| compound | case | theory | remark | log10(net TOF / s⁻¹) at 250 °C, without competing reactions | log10(net TOF / s⁻¹) at 400 °C, without competing reactions | log10(net TOF / s⁻¹) at 550 °C, without competing reactions |
|---|---|---|---|---|---|---|
| amorphous SiO2 with 4.1 OH per nm² | reaction MoOF4 → MoOF3* + F* at a full inhibitor layer of bis(dimethylamino)dimethylsilane (bound by SiMe2(NMe2)2 + H* → SiC4H12N* + C2H7N; 2.1 per nm²), less one molecule per cell,, 1.45 nm² cell, gas at 10 Pa | transition-state theory on r2SCAN+rVV10 | not checked against measurements; one patch of a glass that a learned potential made; the product can fall back, so it assumes a further step that takes 1 s; the reference layer relaxed to a lower form; the slab has a lower form; with estimated vibrations | -9.9 | -8.0 | -8.5 |